Task: estimate the r2SCAN result for the (110) surface of Ca3BN3 (P4/mmm).
Answer: surface energy σ 0.69 J m⁻²

Q: What does r2SCAN give for Li5Fe5Ti2O12 (P1)?
A: The volume per atom is 9.0 Å3/atom.

Q: What does PBEsol+DMFT at 600 K, paramagnetic give for CrGa4 (Pnnm) (double counting: following, bands: pbesol, kelvin: 600)?
A: The DMFT-calculated electronic gap of the paramagnet is 0.0 eV, the max. long-lived local moment mz (DMFT, PM phase) is 3.83 μ_B and the max. local √⟨m_z²⟩ (DMFT) is 4.013 μ_B.

Q: What does r2SCAN+rVV10 give for Magnéli phase V5O9 (P-1)?
A: The largest atom-resolved magnetic moment is 1.28 μ_B, the Js is 0.59 T and the min(E_non-FM) − EFM is 18 meV per magnetic atom.

Task: estimate the r2SCAN result for SrAu2Cd5 (Immm).
Answer: calculated density 9.19 g cm⁻³, decomposition energy (negative if stable) 21 meV per atom, crystal binding energy relative to isolated atoms 2.12 eV/atom and N(EF) 0.39 per eV per atom

Q: What does r2SCAN give for Zr3NbC4 (R-3m)?
A: The direction-averaged CLTE at 300 K (full QHA with r2SCAN) is 6.4 10⁻⁶/K and the r²SCAN fraction of the positive part of CTE(300 K) compensated by modes with γi < 0 is 0.00 %.

Q: What does r2SCAN give for the (51-1) surface of V8MoCr2 (C2/m)?
A: The surface energy σ is 2.60 J m⁻².

When CuFeO2 (delafossite, R-3m) is measured, the density is 5.41 g/cm³ (natural mineral).
Task: estimate the r2SCAN result for 2H-copper(I) ferrite.
Answer: calculated density 5.55 g cm⁻³, decomposition energy (negative if stable) 32 meV per atom and crystal binding energy relative to isolated atoms 4.78 eV/atom

Task: estimate the HSE06 result for PbZr2O2 (I4/mmm).
Answer: enthalpy of formation -2.16 eV/atom

Task: estimate the r2SCAN result for TaVC (P3m1).
Answer: volume per atom 12.4 Å3/atom

Task: estimate the optB86b-vdW result for Bi2Sn3Se6 (Pnma).
Answer: magnetic moment per atom 0.00 Bohr magnetons per atom

Q: What does PBEsol give for the (21-30) surface of LaVGe3 (P63/mmc)?
A: The vacuum work function is 4.21 eV.